First-principles data

(11-20)-oriented Mn2Co2SiGe surface (P-6m2), 4.0 Å slab
functional: r2SCAN
remark: doubtful: it includes the strain energy of another functional's geometry
E_surf: 1.6 J/m^2

(110)-oriented NbRu5Al4 surface (P4/mmm), 6.4 Å slab
functional: HSE06
remark: doubtful: it includes the strain energy of another functional's geometry
E_surf: 2.6 J/m^2

(010)-oriented HgSbTeI surface (Cm), 8.5 Å slab
functional: PET-OMat-S (machine-learned potential)
E_surf: 0.2 J/m^2

(010)-oriented GaAl4P4As surface (Cm), 5.8 Å slab
functional: PET-OMat-S (machine-learned potential)
E_surf: 0.9 J/m^2

(010)-oriented CsSnFBr2 surface (P21/m), 6.6 Å slab
functional: PBEsol
E_surf: 0.2 J/m^2

(10-10)-oriented hexagonal Laves phase CeOs2 surface, 9.2 Å slab
functional: PBEsol
E_surf: 2.3 J/m^2

(110)-oriented Ag9Cu surface (P4/m), 4.5 Å slab
functional: r2SCAN
E_surf: 1.1 J/m^2

MoAl (Fd-3m), (110) surface, 4.4 Å film
functional: r2SCAN+D3(BJ)-ATM
E_surf: 2.5 J/m^2

aluminum antimonide (AlSb) (P42/mnm), (100) surface, 7.5 Å slab
functional: HISS+SOC
remark: doubtful: it includes the strain energy of another functional's geometry
E_surf: 0.3 J/m^2

(110)-oriented InGeI3 surface (Cmcm), 8.3 Å slab
functional: r2SCAN
E_surf: 0.1 J/m^2

sodium diselenide (NaSe) (P63/mmc), (11-20) surface, 9.3 Å slab
functional: HISS
remark: doubtful: it includes the strain energy of another functional's geometry
E_surf: 0.4 J/m^2

(001)-oriented Pd8AuZn2 surface (C2/m), 11.8 Å slab
functional: r2SCAN
E_surf: 1.7 J/m^2